crystal	case	theory	remark	result
Zr impurity at the bcc-Mo Σ11(113)[1-10] STGB	1 solute atom per 0.99 nm²	RPBE	only its sign in r2SCAN was checked against measurements	Rice-Wang ΔW_sep per solute, most favorable free-surface site on either side of the fracture (< 0 embrittling) 0.55 eV
Rh at the Σ5 (310)[001] symmetric tilt grain boundary in fcc Cu	one solute atom per 0.81 nm²	r2SCAN	only its sign was checked against measurements	Rice-Wang ΔW_sep per solute, most favorable free-surface site on either side of the fracture (< 0 embrittling) 0.29 eV; change in work of separation per unit area (solute at its most stable site on either fracture surface) 0.06 J m-2